DFT results

HSE predicts that Er2(SO4)3 (space group No. 60) (remark: without LO-TO splitting) has a highest-frequency Γ mode without LO–TO splitting of 1305 cm^-1.

r²SCAN gives Sc3Ga5O12 (scandium gallium oxide) (space group No. 230) (remark: without LO-TO splitting) a highest-frequency Γ mode without LO–TO splitting of 795 cm^-1.

HSE gives wadeite-type K2HfSi3O9 (remark: without LO-TO splitting) a highest-frequency Γ mode without LO–TO splitting of 1168 cm^-1.

r²SCAN gives MgGa2SnN4 (magnesium gallium tin nitride) (space group No. 31) (remark: without LO-TO splitting) a highest-frequency Γ mode without LO–TO splitting of 692 cm^-1.

HSE predicts that tetragonal spinel CuCr2O4 (remark: without LO-TO splitting) has a highest-frequency Γ mode without LO–TO splitting of 691 cm^-1.

r2SCAN+rVV10 predicts that pseudowollastonite (CaSiO3) (space group C2/c) (remark: without LO-TO splitting) has a highest-frequency Γ mode without LO–TO splitting of 1176 cm^-1.

r2SCANh gives La2Bi4O9 (lanthanum bismuth oxide) (space group No. 5) (remark: without LO-TO splitting) a highest-frequency Γ mode without LO–TO splitting of 610 cm^-1.

r2SCANh gives BaCd(CO3)2 (space group No. 148) (remark: without LO-TO splitting) a highest-frequency Γ mode without LO–TO splitting of 1439 cm^-1.

r²SCAN gives intermetallic ZrAuIn (space group No. 216) (remark: without LO-TO splitting) a highest-frequency Γ mode without LO–TO splitting of 175 cm^-1.

r2SCAN+U predicts that Li5Fe3As2O10 (space group No. 1) (remark: without LO-TO splitting) has a highest-frequency Γ mode without LO–TO splitting of 694 cm^-1.

r2SCAN0 gives Li2PdF6 (lithium palladium fluoride) (space group No. 136) (remark: without LO-TO splitting) a highest-frequency Γ mode without LO–TO splitting of 688 cm^-1.

r2SCANh predicts that La3AgO6 (lanthanum silver oxide) (space group No. 10) (remark: without LO-TO splitting) has a highest-frequency Γ mode without LO–TO splitting of 614 cm^-1.

HSE predicts that La2Zn2O5 (lanthanum zinc oxide) (space group No. 62) (remark: without LO-TO splitting) has a highest-frequency Γ mode without LO–TO splitting of 601 cm^-1.

HSE gives ordered Ba0.875Sr0.125TiO3 (space group No. 107) (remark: without LO-TO splitting) a highest-frequency Γ mode without LO–TO splitting of 813 cm^-1.

r2SCAN+U gives Bi2FeGaO6 (bismuth iron gallium oxide) (space group No. 146) (remark: without LO-TO splitting) a highest-frequency Γ mode without LO–TO splitting of 675 cm^-1.

r2SCANh gives La2O2(O2) (space group No. 12) (remark: without LO-TO splitting) a highest-frequency Γ mode without LO–TO splitting of 911 cm^-1.